With ωB97M-V//ωB97X-D3(BJ), we obtain for gaseous VMe3 (name: trimethylvanadium) (remark: not checked against measurements) a vertical ionization energy of 8.02 eV, an AIE (cation rearranges) of 6.51 eV, a vertical EA of 0.74 eV, an adiabatic electron affinity E_ea of 1.09 eV and a VDE of the anion of 1.28 eV.

With rev-vdW-DF2, we obtain for Co(iPr-dad)2 adsorbed on Co/Si-terminated CoSi(100) (iPr-dad: 1,4-diisopropyl-1,4-diazabutadiene) (remark: an adsorbed state has a lower form, perhaps behind a barrier) a change in zero-point energy upon adsorption of 0.02 eV, a Bader net charge Q_ads of -0.36 e, an adsorbate-induced work function change, one adsorbate per 1.56 nm² of -1.35 eV and an upper end of the adsorbate's harmonic vibrational spectrum of 3103 cm⁻¹.

With CCSD(T)//PBE0-D3(BJ), we obtain for the gas-phase reaction SiEt(NMe2)3 → SiH(NMe2)3 + C2H4 (remark: not checked against measurements) a ΔH^‡(298 K), single step of 361.6 kJ mol⁻¹.

Calculations on Y2Rh3Ge [R-3m] ((0001) top surface, current along [11-20], single crystal with fully diffuse surfaces) with r²SCAN + a Boltzmann size-effect model (remark: not checked against measurements; its bulk resistivity comes from a calculation that missed its lab check) yield a line resistivity at 295 K (5 nm CD, aspect ratio 1) of 86.5 μΩ·cm, a line resistivity at 295 K (10 nm CD, aspect ratio 1) of 62.0 μΩ·cm and a line resistivity at 295 K (20 nm CD, aspect ratio 1) of 50.2 μΩ·cm.

Calculations on a free-standing 1.65 nm diameter [100] nanowire of MoSi2 [I4/mmm] (51 atoms per repeat, as Mo17Si34) with PBEsol on rescaled r²SCAN geometries (remark: functionals differ widely on its moments; its moments gain little, and may vanish with more k-points) yield a largest local magnetic moment on any atom of 0.00 Bohr magnetons.

Calculations on lutetium-doped wurtzite Al0.83Sc0.17N (2.08% of cation sites) (cell and ions relaxed to zero stress, one Al39Sc8LuN48 SQS cell, single ferroelectric domain) with r²SCAN+rVV10 yield a clamped-ion piezoelectric constant e33 of -0.50 C/m2, an ion-relaxation contribution to e33 of 2.45 C/m2 and a clamped-ion elastic stiffness C33 of 407 GPa.

Calculations on gaseous FeCpCl⁻ (quartet, anion of: chloro(cyclopentadienyl)iron) with ωB97X-D3(BJ) yield a Fe Hirshfeld charge of -0.01 e, a Hirshfeld charge of the cyclopentadienyl ligand of -0.52 e, a Cl Hirshfeld charge of -0.47 e, a Hirshfeld spin density on Fe of 2.84, a Hirshfeld spin population ρ_s(Cp) of 0.09 and a Hirshfeld spin density on Cl of 0.07.

With r²SCAN + Landauer transport, we obtain for the fcc Rh(111) / 4 atomic planes of bcc Ta(110) / fcc Rh(111) junction (listed from the bottom up, matched at 11:9:11 surface cells, strained by up to 0.4%, each crystal's close-packed rows turned from the last one's by 5° then 5°, the two leads aligned) (remark: this method missed its lab check on sharp joins of pure metals; an idealized interface; it has moments that may be an artifact) a RA product of 1.49 fΩ m², an average electron reflection coefficient of 76.7 % and a Landauer conductance per unit area of 0.5133 ×10¹⁵ S/m².

With r²SCAN+rVV10//rev-vdW-DF2, we obtain for Al(N(CH3)3) adsorbed on Ni(111) (remark: the same calculation in rev-vdW-DF2 missed its lab check) an energy of formation from Al(s), CH4(g), NH3(g) and H2(g) of 0.98 eV.

With detailed balance with unit sticking on rev-vdW-DF2, we obtain for chd adsorbed on Al-terminated Al3Ti(110) (chd: 1,3-cyclohexadiene) (remark: this method missed its lab check on binding energies) a log₁₀ of the desorption rate coefficient in s⁻¹ at 200 °C of 8.9, a log₁₀ of the desorption rate coefficient in s⁻¹ at 300 °C of 10.2 and a log₁₀ of the desorption rate coefficient in s⁻¹ at 400 °C of 11.1.

With transition-state theory on RPBE with PBEsol's prefactor, we obtain for an isolated Ti adatom at the A-type step (square microfacet) of Ru(0001) (remark: the same calculation in r2SCAN+rVV10 missed its lab check on barriers) an intralayer hop rate per path on the terrace, 25 °C of 1.4e+07 s⁻¹, an intralayer hop rate per path on the terrace, 100 °C of 1.8e+08 s⁻¹, an intralayer hop rate per path on the terrace, 250 °C of 3.2e+09 s⁻¹ and an intralayer hop rate per path on the terrace, 400 °C of 1.6e+10 s⁻¹.

Calculations on the aqueous reaction H3PO4 + Si(OH)3(CH2SiH3) → SiH3(CH3) + Si(OH)3(OP(O)(OH)2) (undissociated molecules at 1 mol/L in pure water, no explicit solvent) with DLPNO-CCSD(T)/CBS//B3LYP-D4 plus ωB97M-V/SMD solvation (remark: checked against only a few measurements) yield a Gibbs free energy of reaction at 25 °C of -90.3 kJ mol⁻¹.

With PBEsol ΔSCF on r²SCAN+rVV10 geometries, we obtain for a Cl atom (bonded to Al, and to Mo of the surface) of intact adsorbed AlCl3 on bare Mo(110) slab (at a coverage of 0.89/nm²) (remark: not checked against measurements; at best metastable, as a reacted form is lower) a Cl 2p3/2 BE shift (after adding the work function of the surface without adsorbates, reference: Cl attached to Al in AlCl3 vapor) of -2.77 eV.

With rev-vdW-DF2, we obtain for ZnEt2 adsorbed on TiN(111), with a full layer of O in the places of the next N (molecularly adsorbed at 0.68 per nm²) (remark: not checked against measurements; an idealized termination) an adsorption energy E_ads (negative = exothermic) of -0.48 eV.

Calculations on a free-standing wire, 1.07 nm across and running along [110], of rhodium silicide [P2_13] (46 atoms/cell, cell formula Rh23Si23) with PBEsol + non-self-consistent spin-orbit coupling on rescaled r²SCAN geometries yield a N(E_F) of 0.376 states/(eV atom).

Calculations on the reaction O-H* + Ru(dmpd)2 → O-Ru(dmpd)* + Hdmpd (Ru(dmpd)2 = bis(2,4-dimethylpentadienyl)ruthenium) on amorphous HfO2 surface with an OH density of 6.7 nm⁻² (surface cell area 1.19 nm², p = 10 Pa) with transition-state theory on rev-vdW-DF2//r²SCAN+rVV10 (remark: this method missed its lab check on sticking probabilities; an approximate top, which may be no true saddle; one patch of a glass that a learned potential made; the saddle may be that of another motion) yield a base-10 logarithm of the per-site net rate in s⁻¹ at 150 °C, assuming no competing reactions of -5.2, a base-10 logarithm of the per-site net rate in s⁻¹ at 250 °C, assuming no competing reactions of -4.4, a base-10 logarithm of the per-site net rate in s⁻¹ at 350 °C, assuming no competing reactions of -4.0 and a base-10 logarithm of the per-site net rate in s⁻¹ at 450 °C, assuming no competing reactions of -3.6.